DFT results

Formula  Case  Theory  Remark  Result
gas-phase dissociative ionization e⁻ + Cr(acac)2 → Cr(acac)⁺ + acac + 2 e⁻  acac: acetylacetonato  B2GP-PLYP-D3(BJ)//ωB97X-D3(BJ)  not checked against measurements  thermodynamic threshold energy at 0 K 11.11 eV
the reaction HBr* + O* → OH* + Br* on Mo(321)  -  r²SCAN+rVV10//rev-vdW-DF2  the same calculation in rev-vdW-DF2 missed its lab check  barrier height from the separately adsorbed reactants 0.10 eV
wurtzite AlN with Sr on 8.33% of the cation sites and Ti on 8.33% of the cation sites  stress-free, one quasi-random Al40Sr4Ti4N48 cell, single domain  r²SCAN+rVV10  not checked against measurements  e33 1.49 C/m2; e31 -0.48 C/m2; e15 -0.36 C/m2; effective piezoelectric stress coefficient e31,f of a clamped film -1.04 C/m2
gas-phase dissociation GaF3(thf) → GaF3 + THF  thf: tetrahydrofuran  ωB97M-V//ωB97X-D3(BJ)  not checked against measurements  ΔE_diss(0 K) 1.43 eV
adsorbate-free InP(110)  etch step NF3(g) → F (on 1 In) + NF2 (on 1 P) (NF3 breaking its N-F bond), simulation cell with a 1.47 nm² cross-section parallel to the surface  rev-vdW-DF2//r²SCAN+rVV10  not checked against measurements  forward activation barrier starting from the adsorbed reactant 0.05 eV; energy of the transition state relative to the isolated reactants -0.11 eV; reverse activation barrier, E_a,rev 1.94 eV; effective barrier, defined as the largest rise from any state to a later state 0.05 eV
gaseous WCp⁻  triplet, anion of: (cyclopentadienyl)tungsten  ωB97X-D3(BJ)  a ground state's spin is unsure  shortest distance from the central tungsten atom to a ligand carbon atom 2.162 Å; longest centre–ligand distance r_max(W–C) 2.347 Å
wurtzite AlN co-doped with Mg (25% of cation sites) and Si (25% of cation sites)  zero external stress, random alloy modelled by one Al24Mg12Si12N48 SQS  r²SCAN+rVV10  -  cell volume divided by the number of cation sites 21.04 Å³; c/a ratio 1.594; internal parameter u averaged over the cell 0.3824
H2SO4-assisted hydrolysis of the B-O bond in B(OH)2-OSi(OH)3 (a borosilicate glass cluster model) in aqueous solution  3 additional explicit water molecules, 1 M preassociated etchant, associative pathway  r²SCAN-D4/SMD//B3LYP-D4  this method missed its lab check  effective activation Gibbs energy at 25 °C (maximum rise above the lowest preceding minimum, reactants included) 48.2 kJ mol⁻¹; log10(k_Eyring/s⁻¹) per bond at 25 °C with 1 mol/L pre-associated etchant 4.3
the gas-phase dissociative electron attachment e⁻ + Mg(thd)2 → Mg(thd)⁻ + thd  thd: 2,2,6,6-tetramethyl-3,5-heptanedionato  B2GP-PLYP-D3(BJ)//ωB97X-D3(BJ)  not checked against measurements  thermodynamic threshold energy at 0 K 5.10 eV
HfO2/SiO2 on Si0.75Ge0.25(001) strained to Si  Ge atom (bonded to 1 P at 2.36 Å, 2 Si at 2.38 Å and 1 Ge at 2.44 Å; bonded to the added P; 1.7 Å into the Si0.75Ge0.25 from the Si0.75Ge0.25/SiO2 interface at the channel's lower face) at a Si dangling bond (backed by two Ge and one O) with P in place of the Si (charge 0; 0.3 Å into the Si0.75Ge0.25 from the Si0.75Ge0.25/SiO2 interface at the channel's lower face) in a stack  HSE06 ΔSCF  atoms' shifts narrowly missed their lab check; one small model of the interface; the alloy is an ordered stand-in  ΔBE (Ge 2p, same atom, with defect minus without) 0.15 eV
transition state of the gas-phase oxygen transfer Ir(acac) + N2O → IrO(acac) + N2  singlet path; acac: acetylacetonate  ωB97X-D3(BJ)  -  imaginary frequency magnitude 197 cm-1; Ir–N bond length for the shorter additional bond between the two reactants 1.96 Å; MBO(Ir–N) for the shorter additional inter-reactant bond 0.74; Ir–N bond length for the longer additional bond between the two reactants 3.00 Å; Mayer bond order of the longer additional Ir-N bond between the two reactants 0.23; Hirshfeld fragment charge (first reactant) 0.30 e
SiCl2F2 on δ-Ni2Si(100), Ni-terminated, in the b < a < c axis setting  -  rev-vdW-DF2  this method missed its lab check  adsorbate binding energy (negative = attractive) -0.75 eV; E_f (vs. HF(g), SiH4(g), HCl(g), H2(g)) -4.88 eV